{"formula": "Sc4BiSb3", "sg": "I4/mmm", "xc": "r2SCAN+rVV10", "imaginary dielectric function ε2 (interband only) at 0.5 eV": 5.0, "imaginary dielectric function ε2 (interband only) at 0.75 eV": 4.6, "imaginary dielectric function ε2 (interband only) at 1 eV": 14, "imaginary dielectric function ε2 (interband only) at 1.25 eV": 17, "imaginary dielectric function ε2 (interband only) at 1.5 eV": 18, "imaginary dielectric function ε2 (interband only) at 2 eV": 16}
{"formula": "Na3Li3ZnF8", "sg": "R-3m", "xc": "DFT-r2SCAN", "splitting of the top two valence bands [eV]": 0.00}
{"formula": "trigonal RaMnO₂", "sg": "No. 152", "xc": "r2SCAN+U", "ΔHf [eV atom⁻¹]": -2.37}
{"formula": "trigonal YCuZnAs₂", "sg": "No. 156", "xc": "DFT-r2SCAN", "splitting of the top two valence bands [eV]": 0.00}
{"formula": "orthorhombic SrMoON₂", "sg": "No. 26", "xc": "DFT-r2SCAN", "principal EFG component Vzz at the Sr site [×10²¹ V/m²]": -6.38, "EFG asymmetry parameter η at the Sr site": 0.71, "magnitude of CQ(Sr) [MHz]": 47.1, "frequency of the uppermost Sr NQR line [MHz]": 7.52, "principal EFG component Vzz at the Mo site [×10²¹ V/m²]": -17.0, "EFG asymmetry parameter η at the Mo site": 0.34}
{"formula": "rhombohedral Y₈NiSe₄S₃", "sg": "No. 166", "xc": "DFT-r2SCAN", "C11 [GPa]": 139, "C12 [GPa]": 41.4, "C13 [GPa]": 55.2, "C33 [GPa]": 130, "C44 [GPa]": 61.3, "C14 [GPa]": -19.6}
{"formula": "monoclinic Ba₂PtRhO₆", "sg": "No. 12", "xc": "DFT-r2SCAN", "net spin moment [Bohr magnetons per atom]": 0.10}
{"formula": "monoclinic Tl₃Tm₂BiTe₆", "sg": "No. 12", "xc": "r2SCAN+rVV10", "valence-band hole effective mass at an angle of 8° to c [m_0]": 0.20, "hole eff. mass (8° from bc-plane normal) [m_0]": 0.33, "mh* along b [m_0]": 0.37}
{"formula": "tetragonal Y₂Al", "sg": "No. 139", "xc": "DFT-r2SCAN", "ΔHf [eV atom⁻¹]": -0.28}
{"formula": "monoclinic Zr₂GeSi", "sg": "No. 11", "xc": "DFT-r2SCAN", "imaginary dielectric function ε2 (interband only) at 3 eV": 14, "imaginary dielectric function ε2 (interband only) at 5 eV": 11}
{"formula": "C12H12Br3N2Sb", "sg": "P-1", "xc": "r2SCAN+rVV10", "Sb 5s orbital occupancy per atom": 1.9, "barycentre of the filled part of the Sb 5s band referenced to the valence band edge Ev [eV]": -7.39, "Sb 5p orbital occupancy per atom": 1.8, "barycentre of the filled part of the Sb 5p band referenced to the valence band edge Ev [eV]": -3.62, "Br 4p orbital occupancy per atom": 5.4, "barycentre of the filled part of the Br 4p band referenced to the valence band edge Ev [eV]": -1.85}
{"formula": "tetragonal Sc₄Co", "sg": "No. 141", "xc": "DFT-r2SCAN", "volume per atom [Å³ per atom]": 22.1}
{"formula": "nowackiite (Cu₆Zn₃As₄S₁₂)", "xc": "r2SCAN shifted to the HSE06 gap", "calculated excess of the optical onset over the energy gap [eV]": 0.12, "absorption threshold for vertical transitions at α = 10 μm⁻¹ [eV]": 2.04, "direct optical absorption coefficient α at λ = 589 nm [per μm]": 11, "ideal solar cell efficiency for a 0.5 μm thick absorber with direct absorption only [%]": 25.3}
{"formula": "FrBe4As3", "sg": "P4/mmm", "xc": "r2SCAN shifted to the HSE06 gap", "long-wavelength limit of the optical refractive index n∞": 2.88, "ε_inf": 8.30, "refractive index at 589 nm": 3.04, "birefringence in the long-wavelength limit": 0.097, "birefringence Δn at 589 nm": 0.035, "absorption threshold for vertical transitions at α = 1 μm⁻¹ [eV]": 1.35}
{"formula": "monoclinic U₃ZrC₄", "sg": "No. 13", "xc": "DFT-r2SCAN", "N(EF) including spin-orbit coupling [per eV per atom]": 1.00}
{"formula": "tetragonal MnFeNi₁₄", "sg": "No. 123", "xc": "DFT-r2SCAN", "mean Bader basin volume V_Bader of Mn [Å³]": 9.8, "mean Bader basin volume V_Bader of Fe [Å³]": 10.1, "mean Bader basin volume V_Bader of Ni [Å³]": 10.9}
{"formula": "monoclinic Y₂PdCu₂", "sg": "No. 12", "xc": "DFT-r2SCAN", "spectral reflectance R(λ) at 450 nm [%]": 47, "spectral reflectance R(λ) at 550 nm [%]": 52, "spectral reflectance R(λ) at 633 nm [%]": 60, "spectral reflectance R(λ) at 650 nm [%]": 61}
{"formula": "orthorhombic TaNb₁₂Bi₃", "sg": "No. 47", "xc": "DFT-r2SCAN", "avg. Bader charge (Ta) [e]": -0.22, "avg. Bader charge (Nb) [e]": 0.27, "avg. Bader charge (Bi) [e]": -1.00}
{"formula": "hexagonal HfTiN₂", "sg": "No. 194", "xc": "DFT-r2SCAN", "principal EFG component Vzz at the Hf site [×10²¹ V/m²]": 0.12, "EFG asymmetry parameter η at the Hf site": 0.00, "magnitude of CQ(Hf) [MHz]": 9.45, "frequency of the uppermost Hf NQR line [MHz]": 2.03, "principal EFG component Vzz at the Ti site [×10²¹ V/m²]": 0.57, "EFG asymmetry parameter η at the Ti site": 0.00}
{"formula": "orthorhombic Hf₈NiIr₃", "sg": "No. 21", "xc": "DFT-r2SCAN", "DOS at EF [per eV per atom]": 0.93}
{"formula": "La5C2Cl9", "sg": "P-1", "xc": "r2SCAN shifted to the HSE06 gap", "calculated excess of the optical onset over the energy gap [eV]": 0.03, "absorption threshold for vertical transitions at α = 10 μm⁻¹ [eV]": 2.53, "direct optical absorption coefficient α at λ = 589 nm [per μm]": 0.00, "ideal solar cell efficiency for a 0.5 μm thick absorber with direct absorption only [%]": 13.5}
{"formula": "monoclinic K₃Sc₂PaTe₆", "sg": "No. 12", "xc": "r2SCAN+rVV10", "net spin moment [Bohr magnetons per atom]": 0.16}
{"formula": "Ti2PdAu2", "sg": "Cmcm", "xc": "DFT-r2SCAN", "DOS at EF [per eV per atom]": 0.55}
{"formula": "orthorhombic Si₂Se", "sg": "No. 63", "xc": "r2SCAN+rVV10", "imaginary dielectric function ε2 (interband only) at 0.5 eV": 0.01, "imaginary dielectric function ε2 (interband only) at 0.75 eV": 0.07, "imaginary dielectric function ε2 (interband only) at 1 eV": 0.17, "imaginary dielectric function ε2 (interband only) at 1.25 eV": 0.35, "imaginary dielectric function ε2 (interband only) at 1.5 eV": 0.90, "imaginary dielectric function ε2 (interband only) at 2 eV": 1.8}